Computed values

The reaction MoO2Cl2 → MoO2Cl* + Cl* (dissociative adsorption) on bare monoclinic HfO2(-111) (1.31 nm² cell) was studied in rev-vdW-DF2//r²SCAN+rVV10 (remark: not checked against measurements), where its precursor-state adsorption energy before reaction (negative = bound) equals -2.51 eV, its ΔE_rxn from the separated reactants to the product equals -2.51 eV and its product energy referenced to the separated reactants, at the energetically preferred site found equals -2.63 eV.
Al(C) in cubic C [Fd-3m] (charge +1, spin 1, about C3v symmetry, nucleus: C with 3 C at 1.49 to 1.50 Å and 1 Al at 1.81 Å, with the most spin, mean of 3 alike) was studied in r²SCAN on HSE06 geometries (remark: probably depends on the cell's size), where its N↑ − N↓ in the atom's Voronoi cell equals 0.192 electrons.
orthorhombic SrZn5 [Pnma] (r²SCAN geometry, b < c < a setting) was studied in HSE06, where its product of bulk resistivity and electron mean free path for current along a, with constant mean free path equals 20.4 ×10⁻¹⁶ Ω m², its ρλ along the b axis at constant λ equals 19.4 ×10⁻¹⁶ Ω m², its resistivity–mean free path product for transport along c, constant-λ approximation equals 19.3 ×10⁻¹⁶ Ω m² and its resistivity times electron mean free path (same λ for all states, from the directional mean of the conductivity) equals 19.7 ×10⁻¹⁶ Ω m².
the reaction Ti(N(CH3)2)4* + H* → Ti(N(CH3)2)3* + HN(CH3)2* on Si-terminated C54-TiSi2(111) was studied in RPBE//rev-vdW-DF2 (remark: this method puts whole depositions too far uphill), where its reaction energy at infinite separation of the adsorbed species equals -0.46 eV.
The removal of one surface atom as SiI2(g) on Si(100)-(2×1) passivated with one H per dimer atom, in which 6.8 H/nm² have been swapped for I (A = 1.18 nm² per surface cell) was studied in RPBE//r²SCAN+rVV10 (remark: not checked against measurements; an upper bound), where its E_removal (easiest site found, any ligands from the surface) equals 2.84 eV.
Within HSE06, a Si•(Si₂Ge) dangling bond near the SiO2/Si0.5Ge0.5(001) interface with the Si0.5Ge0.5 held to the Si in-plane lattice (Si0.5Ge0.5 side of interface 2, d = 0.8 Å) (remark: one site in one model; one charge is only metastable; this method failed its lab check on Si and SiC) is found to have a vertical transition level relative to the valence band maximum of Si0.5Ge0.5, q = +1 → 0 of -0.11 eV, a reorganisation energy released in charge state 0 after vertical charge transition from +1 of 0.32 eV and a mass-weighted displacement ΔQ between charge states +1 and 0 of 3.3 amu^½ Å.
Within RPA@PBEsol//r²SCAN+rVV10, AlCl3 on F-functionalized α-cristobalite SiO2(101) (4.9 F per nm²) (molecular adsorbate, areal density 0.61 nm⁻²) (remark: not checked against measurements; counts from the monomer, though the vapour can be largely dimers) is found to have an E_ad (negative values indicate attraction to the surface) of -0.54 eV.
Within r²SCAN on r²SCAN+rVV10 geometries, a Mo atom (in ClMoO2; bonded to 2 O and Cl, and to 3 O of the surface) of the adsorbed product of the step O-H* + MoO2Cl2 → O-MoO2Cl* + HCl on 4H-SiC(0001) with a monolayer of OH (one on each top Si site) (adsorbate coverage of 1.02 per nm²) (remark: an idealized termination; the product may have lower forms; less sure, as electrons probably drifted into a level that the hole pulls down) is found to have a final-state Bader charge of Mo, including the core-hole charge of 2.34 e and a Bader electrons gained by the adsorbate upon core-hole creation (overestimates the charge transfer) of 0.46.
Within r2SCAN, Mg at the bcc Mo Σ5 (210)[001] symmetric tilt GB (one solute per 0.89 nm² of GB, occupying the Mo site that is most compressed) (remark: this method missed its lab check) is found to have a segregation energy relative to a substitutional site in bulk Mo (negative = favorable segregation) of -0.04 eV.
F(O)–Li(Zn) in monoclinic GaInO4Zn [P2/m] (Ga and Zn arranged in rows, 0 charge state, oxygen site surrounded by 1 Zn at 1.98 Å and 3 In at 2.15–2.17 Å) was studied in r2SCAN (remark: such values missed their lab check), where its initial-state O 1s core-level binding-energy shift relative to the perfect crystal, averaged over 3 atoms 2.3 Å from the defect center equals -0.57 eV, its O 1s XPS binding energy shift from the pristine host (initial-state approximation, one atom 3.2 Å away from the defect center) equals -0.41 eV, its O 1s XPS binding energy shift from the pristine host (initial-state approximation, one atom 3.6 Å away from the defect center) equals 0.32 eV and its initial-state O 1s core-level binding-energy shift relative to the perfect crystal, averaged over 2 atoms 3.7 Å from the defect center equals 0.27 eV.
Within HSE06, Au(i) in wurtzite AlN (at the lowest point of the migration energy curve) (remark: a rival form or path lies close; not checked against measurements) is found to have a charge-state -1 relaxation volume, Fermi level pinned to the valence band edge of 24.4 Å³ and a ΔV_rel (q = -1, E_F = E_C) of 17.4 Å³.
Ru(tmm) adsorbed on Ru(0001) precovered with 11.8 O per nm² (1.02 nm² cell, tmm: trimethylenemethane) was studied in RPBE//rev-vdW-DF2 (remark: the same calculation in rev-vdW-DF2 missed its lab check on clean surfaces), where its ΔE_f (vs. Ru(s), CH4(g), H2(g)) equals 6.31 eV.
Within harmonic transition-state theory on r²SCAN+rVV10//rev-vdW-DF2, the splitting of adsorbed C2 into 2 adsorbed carbon atoms on the (111) surface of nickel (remark: the same calculation in rev-vdW-DF2 missed its lab check on barriers) is found to have a log10(k_f/s⁻¹) at 200 °C of -5.7, a log10(k_f/s⁻¹) at 300 °C of -2.5, a log10(k_f/s⁻¹) at 400 °C of -0.2 and a common logarithm of the rate constant of the back reaction in s⁻¹ per site, at 300 °C and unit coverages of 3.5.
Within HSE06, oxygen vacancy (V_O) in the vicinity of the GeO2/Ge(001) interface (a-GeO2 side, 2.5 Å from interface 2, site with 2 Ge nearest neighbors) (remark: one site in one model; shallow levels aren't counted) is found to have a q for all E_F within the Ge band gap of 0.00 e.
Within PBE0-D3(BJ)//ωB97X-D3(BJ), the gas-phase dissociative ionization e⁻ + InCl3(PH3) → InCl2(PH3)⁺ + Cl + 2 e⁻ (remark: not checked against measurements) is found to have a thermodynamic threshold (T = 0 K) of 10.84 eV.
the isolated neutral V–Te diatomic system (collision: head-on, energy: CM frame, electronic state: lowest found) was studied in scalar-relativistic CCSD(T) (remark: not checked against measurements), where its distance of closest approach r_0 at E = 1 eV equals 1.889 Å, its distance of closest approach r_0 at E = 3 eV equals 1.812 Å, its distance of closest approach r_0 at E = 10 eV equals 1.645 Å, its distance of closest approach r_0 at E = 30 eV equals 1.417 Å, its distance of closest approach r_0 at E = 100 eV equals 1.133 Å and its distance of closest approach r_0 at E = 300 eV equals 0.865 Å.